{"compound": "RbTe", "space_group": "P6̄2m, #189", "method": "r2SCAN", "a [Å]": 9.995, "c-axis lattice parameter [Å]": 6.719}
{"compound": "Hf3TiIn", "space_group": "Cmcm", "method": "GAM", "D(E) averaged from about 0.2 eV below to about 0.2 eV above EF [states/eV per atom]": 0.984}